DFT results

beta-Si3N4, Be_Si center / HSE (remark: the host's gap may be too narrow) / transition level above valence band (0/-1) 0.68 eV / transition level below conduction band (0/-1) 5.09 eV / transition level above valence band (-1/-2) 1.55 eV / transition level below conduction band (-1/-2) 4.21 eV
GaN, Ti_i center, M_tot = 1 μ_B at q = +3, M_tot = 2 μ_B at q = +2 / HSE / transition level above valence band (+3/+2) 1.88 eV / transition level below conduction band (+3/+2) 1.33 eV